P6/mmm NbB₂(0001) on P3̄m1 CaZn₂P₂(0001) by r2SCAN+rVV10 (remark: this method failed a lab check: work of separation) -> work of separation per unit area 2.75 J m⁻²
R3̄m CaCN₂(112̄0) on Fm3̄m Rb₂O(111), fit 2 by r2SCAN+rVV10 -> work of separation per unit area 0.695 J m⁻², shortest film–substrate distance 2.20 Å, interface dipole Δ 2.31 eV
P6₃/mmc AlTi₄N₃(0001) on Fm3̄m Cu(111) by r2SCAN+rVV10 -> work of separation per unit area 4.40 J m⁻², shortest film–substrate distance 2.47 Å, contact potential across the interface -0.00703 eV
R3̄m TlBiS₂(101̄4) on Fm3̄m SrS(100) by r2SCAN+rVV10 -> work of separation per unit area 0.895 J m⁻², shortest film–substrate distance 2.94 Å, interface dipole Δ 0.895 eV
Im3̄m Na(100) on Fm3̄m ScS(100) by r2SCAN+rVV10 -> work of separation per unit area 0.459 J m⁻², shortest film–substrate distance 2.81 Å, contact potential across the interface -0.0611 eV
I4/mmm In(101) on P6₃/mmc Ti₃AlC₂(0001) by r2SCAN+rVV10 -> work of separation per unit area 3.21 J m⁻², shortest film–substrate distance 2.93 Å, contact potential across the interface -0.866 eV
Fm-3m Pd(111) on Pnma BiCuS2(001) by r2SCAN+rVV10 (remark: this method failed a lab check: work of separation) -> work of separation per unit area 1.73 J m⁻²
Fd3̄m LaNi₂(100) on P2₁3 RhSi(100) by r2SCAN+rVV10 -> work of separation per unit area 2.89 J m⁻², shortest film–substrate distance 2.25 Å, contact potential across the interface -1.94 eV